{"compound": "initially bare TiN(100), then modified (N replaced by O: 11.2 per nm²)", "system": "recoil ejection of Ti from the surface, kick along the outward normal to the Ti atom, which has 5 Ti-O bonds to the surface and lies 0.88 Å below the highest atom, 0.71 nm² cell at 0 K", "method": "RPBE on r2SCAN geometries", "remark": "not checked against measurements; the free atom's calculated spin isn't the real one's", "frozen-atom removal energy (to take neutral Ti far away with every atom frozen) [eV]": 5.48}
{"compound": "the reaction SiH3N(CH3)2* → SiH2N(CH3)2* + H* on Si-terminated tetragonal WSi2(112) precovered with 4.8 CH3 per nm²", "system": "1.24 nm² cell", "method": "harmonic transition-state theory on RPBE//rev-vdW-DF2", "remark": "the surface itself rearranges; may be too fast, as any rise to the separated fragments isn't counted; the reactant is unbound in this method, so this means little", "log10 of the forward rate constant in s⁻¹ (200 °C)": -13.1, "log10 of the forward rate constant in s⁻¹ (300 °C)": -8.9, "log10 of the forward rate constant in s⁻¹ (400 °C)": -6.0}
{"compound": "monoclinic ZrO2", "space_group": "P21/c", "system": "Ge on Zr's site next to Si on Zr's site, charge +1, C1 symmetry, local vibrational mode: the 3rd highest of 3", "method": "RPBE at r2SCAN's lattice", "remark": "its lab check passed, but had no case like this; may lie within the host's longitudinal optical band", "harmonic wavenumber [cm-1]": 795}
{"compound": "ordered Mg₀.₇₅Cd₀.₂₅Te", "space_group": "P-43m, No. 215", "system": "nickel on the magnesium site, ordered alloy", "method": "r2SCAN+rVV10 with HSE06 band edges", "remark": "such peaks were too low in GaN; this method missed its lab check on levels", "emission peak if radiative (hole capture at charge -1) [eV]": 1.64}
{"compound": "gaseous CoCp(C2H4)", "system": "name: (cyclopentadienyl)(ethylene)cobalt", "method": "CCSD(T)//ωB97X-D3(BJ)", "remark": "not checked against measurements; spin-contaminated", "vertical ionization energy [eV]": 7.41, "adiabatic ionization energy [eV]": 6.82, "vertical electron affinity [eV]": 0.39, "adiabatic electron affinity [eV]": 0.95, "anion vertical detachment energy [eV]": 0.94}
{"compound": "reaction 10/3 ZrAl3(s) + ZrF4(g) → 13/3 ZrAl2(s) + 4/3 AlF3(s)", "method": "RPBE//rev-vdW-DF2", "remark": "this method missed its lab check, putting depositions too far uphill", "electronic reaction energy [eV]": -1.26, "reaction free energy with each gas at 1 bar (200 °C) [eV]": -0.02, "reaction free energy with each gas at 1 bar (300 °C) [eV]": 0.22, "reaction free energy with each gas at 1 bar (400 °C) [eV]": 0.46}
{"compound": "dissociation of adsorbed Al(CH₃CH(CH₂)CH₃)F into adsorbed Al(CH₃CH(CH₂)CH₃) and adsorbed F on the Al-terminated Ni₂Al₃(10-11) surface", "method": "optB88-vdW//rev-vdW-DF2", "remark": "this method puts whole depositions too far uphill", "reaction energy (each species adsorbed separately) [eV]": -0.31}
{"compound": "F interstitial in low-density amorphous InGaZnO₄ (5.24 g/cm³)", "system": "site where it relaxes to a fluoride ion in the -1 charge state, F coordinated to Zn (2.05 Å) and In (2.19 Å), Fermi level at the CBM, relative to ½F₂", "method": "r2SCAN", "remark": "a learned potential made the glass; not checked against measurements; one site in one model", "formation energy (charge -1) [eV]": -3.29}
{"compound": "reaction 2 BiBr₃(s) = Bi₂Br₆(g)", "system": "structure: layered, space group: C2/m, formula units per primitive cell: 2", "method": "rev-vdW-DF2", "remark": "this method missed its lab check on differences between like compounds; this functional's sublimation energies depend on the pseudopotentials", "static sublimation energy (no vibrations) [kJ/mol]": 220.1, "sublimation enthalpy at 298 K [kJ/mol]": 215.4}
{"compound": "layered hexagonal phase of GaN containing strontium at 12.5% and germanium at 12.5% of the cation sites, constrained to stay flat", "system": "zero stress, one Ga₃₆Sr₆Ge₆N₄₈ special quasirandom structure (SQS)", "method": "r2SCAN+rVV10", "remark": "not checked against measurements", "energy relative to the wurtzite phase [meV per formula unit]": 432.8}
{"compound": "film of SiO₂ on (001) Si₀.₇₅Ge₀.₂₅ fully strained to Si", "system": "Si atom (bonded to 3 O at 1.63 to 1.65 Å and 1 Si at 2.38 Å; 2.2 Å from the defect's centre; 0.1 Å into the amorphous SiO2 from the interface) at a Si vacancy (charge 0; 2.0 Å into the Si0.75Ge0.25 from the interface) in a stack", "method": "HSE06", "remark": "one small model of the interface; the alloy is an ordered stand-in; atoms move off their sites", "intrinsic-atomic-orbital (IAO) charge of Si (ground state) [e]": 1.47}
{"compound": "wurtzite AlN", "system": "vacancy–scandium complex (V_N–Sc_Al), charge -1, spin 1, about Cs symmetry, nucleus: Al with 3 N at 1.91 to 1.93 Å, 2.82 Å from the atom with the most spin", "method": "r2SCAN on HSE06 geometries", "remark": "the isotropic part lacks core polarization", "isotropic ²⁷Al hyperfine coupling a [MHz]": 127, "axial ²⁷Al hyperfine coupling b (A∥ = a + 2b) [MHz]": 9.22}
{"compound": "amorphous Ga-Zn oxide (Ga:Zn = 5:1)", "system": "O atom (bonded to 3 Ga; 2.36 Å from the defect) at interstitial H (charge -1; as a hydroxyl; nearest metals Ga at 2.4 Å, Ga at 2.6 Å, Ga at 2.7 Å, Zn at 3.0 Å and Ga at 3.2 Å)", "method": "r2SCAN", "remark": "such values missed their lab check; a learned potential made the glass; metals trap two of the electrons", "quadrupole coupling C_Q of ¹⁷O [MHz]": 5.88, "field-gradient asymmetry η": 0.33}
{"compound": "beta-Ga2O3", "space_group": "C2/m", "system": "Si on Ga's site next to Zn on Ga's site, charge +1, spin 1/2, on the Ga site with 4 O at a mean 1.84 Å and the Ga site with 4 O at a mean 1.84 Å, about C1 symmetry, nucleus: Ga with 4 O at 1.82 to 1.87 Å, 3.25 Å from the atom with the most spin", "method": "DD-PBE0 on HSE06 geometries", "remark": "the isotropic part lacks core polarization", "isotropic ⁶⁹Ga hyperfine coupling a [MHz]": -24.6, "axial ⁶⁹Ga hyperfine coupling b (A∥ = a + 2b) [MHz]": 0.53}
{"compound": "Si(111), with one H on each top Si atom", "system": "etch step (*Si)SiH2F + H(g) → *Si• + SiH3F(g) (H• breaking the last Si-Si back bond), 1.15 nm² cell", "method": "HSE06-D3(BJ)//r2SCAN+rVV10", "remark": "not checked against measurements", "adsorption energy before reaction (negative if bound) [eV]": -0.02, "reaction energy (from the separated reactants to the separated products) [eV]": -0.85, "reaction energy (from the separated reactants to the adsorbed products, before desorption) [eV]": -1.15, "desorption energy of the gaseous product [eV]": 0.30}
{"compound": "h-BN", "system": "vacancy–oxygen complex (V_B–O_N), at the measured lattice, charge 0, spin 1, about C2v symmetry, nucleus: B with 3 N at 1.44 to 1.45 Å, 3.7 Å from the atom with the most spin, mean of 2 alike, the lower in isotropic coupling's size of 2 such", "method": "HSE06", "remark": "in a test radical the isotropic part was over 25% off the all-electron value", "isotropic ¹¹B hyperfine coupling a [MHz]": 4.57, "axial ¹¹B hyperfine coupling b (A∥ = a + 2b) [MHz]": 0.75}